| Crystal | Case | Functional | Remark | Result |
|---|---|---|---|---|
| intermediate in the aqueous cleavage of the Si-N bond of Si(OH)2-NH in the ring Si(OH)2NH(SiH2NH) (a cluster model of silicon nitride) by HF with H3O⁺ | 3 further explicit waters, etchant at 1 mol/L, its parts already together, associative path; at this point: adduct | B3LYP-D4/C-PCM | - | Si-N distance (bond to the leaving group) 2.070 Å; Si-F distance (new bond) 1.675 Å; angle between the new bond and the bond to the leaving group 176 degrees |
| V + Ta system (two neutral atoms in free space) | lowest electronic state found, relative to the separate atoms | scalar-relativistic PBE0 | not checked against measurements; lacks spin-orbit coupling, which matters here | interaction energy (1.6 Å apart) 1.707 eV; interaction energy (1.8 Å apart) -1.360 eV; interaction energy (2 Å apart) -1.869 eV |